Calculated properties

r²SCAN gives RuNiAl2(110) (space group P4/mmm, No. 123) (10.5 Å slab) a DOS near E_F (about ±0.2 eV) of 0.494 states/eV per atom.
LDA gives TaSiAs(100) (space group P4/nmm, No. 129) (3.5 Å slab) a DOS near E_F (about ±0.2 eV) of 0.526 states/eV per atom.